Simulation summary

* Na2H2Ni3P2O10 in #2: PBEsol (remark: doubtful: it relaxed to a cell whose proportions differ from the given one's by over 8%) maximum local spin moment 1.591 μB
* Mo2Ge3 in C2/m, neutral Mo interstitial, 30-atom cell, Mo-rich: MACE-MPA-0 (machine-learned potential) E_form 0.8 eV
* RuPt in #166: WC density of states within about 0.4 eV of the Fermi energy 1.331 states/eV per atom
* TaTi5O12 in #12: PBEsol+U density of states within about 0.4 eV of the Fermi energy 0.456 states/eV per atom
* ZrGeO4 in I41/amd: PBEsol Voigt–Reuss–Hill shear modulus 83.89 GPa, Hill Young's modulus E_H 221.9 GPa, single-crystal elastic constant C11 354.8 GPa, single-crystal elastic constant C12 83.69 GPa, single-crystal elastic constant C13 145.9 GPa, single-crystal elastic constant C33 444.6 GPa
* oxide argyrodite Li6PO5Br, O_i^{0}, 52-site supercell, all Δμ = 0 relative to the elemental phases: HSE06 (remark: doubtful: it includes the strain energy of another functional's geometry) E_form 4.6 eV
* ordered CoSn0.5Ge0.5 in #14: MS-B86bl (remark: doubtful: it includes the strain energy of another functional's geometry) E_form -0.1 eV per atom
* Li3SrNb4O12 in Im-3, S substituting for O, 1 in 24: SevenNet-0 (machine-learned potential) substitution energy 3.5 eV
* VIr2Al8(001) in #71, 11.1-Å-thick slab: LDA (remark: doubtful: it includes the strain energy of another functional's geometry) surface formation energy 2.3 J m⁻²
* HfCl2 in Cm: LMBJ computed energy gap 1.3 eV
* RuO2(110) in #136, 6.3-Å-thick slab: PBEsol+DMFT maximum dynamically screened moment of a d shell in the paramagnetic state 0.814 μB, largest instantaneous d-electron local moment 1.818 μB, ratio of the quasiparticle effective mass to the band mass 1.793
* ScZrRh2(110) in #225, 11.4-Å-thick slab: r2SCAN workfunction 4.0 eV
* Cd2ZnTe3 in Pm, neutral Te vacancy (site 4 of 6), 24-atom cell: r2SCAN computed largest energy gap near the Fermi level 1.001 eV, computed ε(lowest unoccupied) − ε(highest occupied) 1.001 eV
* Sc3In2Se6, slab model of the (010) surface, approximately 12 Å thick, indexed in the ordered unit cell, with Bi on the outermost In sites: r2SCAN workfunction 4.2 eV
* Pd8AuZn2 in #12: HSE06 computed energy gap 0.0 eV
* VMo4Si10 in I4/mmm: TM density of states within about 0.4 eV of the Fermi energy 0.209 states/eV per atom
* Mn2GeO4 in Pbam, (010) surface, 9.3 Å film: HSE06 (remark: not the ground state) ionization potential (IP) 5.1 eV
* YHfGe in #129, Y_Hf^{0}, 24-site supercell, all Δμ = 0 relative to the elemental phases: optB86b-vdW (remark: doubtful: it includes the strain energy of another functional's geometry) E_form 0.4 eV
* Zr5Te4 in #87, Hf_Zr (7-fold site), substitution level 1/15: r2SCAN substitution energy 0.5 eV
* Cu4BiP10 in #160, O_i^{0}, supercell size: 30 atoms: vdW-DF3-opt2 density of states within about 0.4 eV of the Fermi energy 0.071 states/eV per atom
* Y3PdCu2(110) in #123, 9.7-Å-thick slab: HSE06 computed energy gap 0.0 eV
* ordered Mg0.25Cd0.5Zn0.25O in #65: PBEsol E_form -1.5 eV per atom
* BeZn2Se2Te in P3m1, (11-20) surface, 9.9 Å film: r2SCAN+D3(BJ) surface formation energy 0.6 J m⁻²
* delafossite AgInO2 in R-3m, P substituting for In, 1 in 7: r2SCAN substitution energy 1.6 eV
* KCuS in #63: PBEsol computed energy gap 0.5 eV
* brownmillerite Ca2Al2O5, Sr_Ca, substitution level 1/8: AM05 (remark: doubtful: it includes the strain energy of another functional's geometry) substitution energy 0.4 eV
* Pt3Cu2Al3 in #99, Pt_Al^{0} (next to 6 Al, 4 Cu and 2 Pt), supercell size: 32 atoms: BEEF-vdW density of states within about 0.4 eV of the Fermi energy 0.373 states/eV per atom
* LaPdIn4 in #11, Cd_In (6-fold site), substitution level 1/16: r2SCAN substitution energy 0.1 eV
* MnCoGe(10-10) in #194, 3.5-Å-thick slab: HSE06 computed energy gap 0.0 eV
* Sr3Cu2Zn2Sb4 in #164, Hg_Zn, substitution level 1/6: HSE06 computed ε(lowest unoccupied) − ε(highest occupied) 0.000 eV
* L12 NbRu3, Al_Nb, x_Al = 25%: r2SCAN a-axis lattice constant 3.856 Å, ⟨d_NN⟩ (dopant site, 12-fold coordination) 2.682 Å, change in cell volume per atom -1.232 %
* GeSeTe in #25: HSE06+D3(BJ) (remark: doubtful: it includes the strain energy of another functional's geometry) E_form -0.1 eV per atom